Simulation summary

[MACE-MPA-0 (machine-learned potential)] Cr1 Fe3 Ta4 (I4/mmm, tetragonal), I4/mmm order with 42% unlike pairs: formation energy from the elements = -0.16 eV atom⁻¹
[DFT-HSE06] C4 Cr2 Ta1 W1 (C2/m, monoclinic) (remark: doubtful): formation energy from the elements = -0.07 eV atom⁻¹
[rev-vdW-DF2] La3Cu2Zn4 (C2/m) (remark: doubtful: it includes the strain energy of another functional's geometry): formation energy from the elements = -0.32 eV atom⁻¹
[DFT-r2SCAN] Ba2 Cu1 O6 W1 (I4/mmm, tetragonal): formation energy from the elements = -2.53 eV atom⁻¹
[DFT-r2SCAN] Mn1 Pd8 (I4/mmm, tetragonal), spins ferromagnetic (remark: doubtful): formation energy from the elements = -0.19 eV atom⁻¹
[DFT-PBEsol] Ag1 Cu3 Pd1 (C2/c, monoclinic): formation energy from the elements = -0.02 eV atom⁻¹
[DFT (LDA)] As1 Co1 Fe1 (P-62m, hexagonal): formation energy from the elements = -0.18 eV atom⁻¹
[rev-vdW-DF2] Ag2 Se3 (Immm, orthorhombic) (remark: doubtful: it includes the strain energy of another functional's geometry): formation energy from the elements = 0.10 eV atom⁻¹
[MACE-MPA-0 (machine-learned potential)] Ag3 P1 S4 (P-43m, cubic): formation energy from the elements = -0.16 eV atom⁻¹
[vdW-DF-C09] Hf5 In1 (Cmmm, orthorhombic) (remark: doubtful: it includes the strain energy of another functional's geometry): formation energy from the elements = -0.09 eV atom⁻¹
[DFT (LDA)] As1 Ga2 In2 P2 Sb1 (C2, monoclinic) (remark: doubtful: it includes the strain energy of another functional's geometry): formation energy from the elements = -0.20 eV atom⁻¹
[DFT-HSE06] B1 Hf3 N2 (Immm, orthorhombic) (remark: doubtful: it includes the strain energy of another functional's geometry): formation energy from the elements = -1.57 eV atom⁻¹